Computed values

bare amorphous InGaZnO4, N atom (bonded to 2 C and Sn) of intact adsorbed Sn(NMe2)4, coverage 0.86 per nm²
functional: PBEsol ΔSCF on r2SCAN+rVV10 geometries
remark: not checked against measurements; one small patch, and a learned potential made the glass
shift in N 1s binding energy from that of N bonded to 2 C and Sn in tetrakis(dimethylamido)tin(IV) vapour: 0.19 eV

(101) surface of α-cristobalite SiO2 with a single-silanol density of 4.9 nm⁻², N atom (in BClH2N; bonded to 2 H and B; accepting an H bond from O, donating an H bond to O) of the adsorbed product of the step O-BCl2* + NH3 → O-BCl(NH2)* + HCl (earlier: BCl3 binds at O-H and loses Cl as HCl), adsorbed at an areal density of 0.61/nm²
functional: HSE06 ΔSCF on r2SCAN+rVV10 geometries
remark: not checked against measurements; the product may have lower forms
N 1s CLS relative to N coordinated to 3 H in an isolated NH3 molecule: -0.39 eV